Simulation summary

When Hf6Te3Se (Amm2, orthorhombic) is calculated with LDA, the DOS within ~0.4 eV of EF is 0.547 states/eV per atom. We ran LDA on Hf2ZrS2TeSe3 (Cm, monoclinic) and found that its DOS within ~0.4 eV of EF is 0.170 states/eV per atom.